Simulation summary

rhombohedral SrBaF2I2 in R-3m; PET-MAD-S 1.6+D3(BJ) (machine-learned potential); energy of formation -3.01 eV per atom
SmY in P63/mmc; MACE-MPA-0 (machine-learned potential) (remark: not the ground state); energy of formation -0.01 eV per atom
cubic Hf2PbSrO6 in Fm-3m; SevenNet-l3i5 (machine-learned potential); energy of formation -2.96 eV per atom
In2SeS in P-6m2; DFT-LDA (remark: doubtful: it includes the strain energy of another functional's geometry); energy of formation -0.52 eV per atom
skutterudite-type NiSb3; r2SCAN meta-GGA (remark: doubtful: it includes the strain energy of another functional's geometry); energy of formation -0.13 eV per atom
Zn7S5Se2 in R3m; DFT (PBE); energy of formation -0.83 eV per atom
monoclinic Zn2Mg2STe3 in Cm; PET-OMAD-S (machine-learned potential); energy of formation -0.70 eV per atom
W3MoS8 in P-6m2; DFT-LDA (remark: doubtful: it includes the strain energy of another functional's geometry); energy of formation -1.04 eV per atom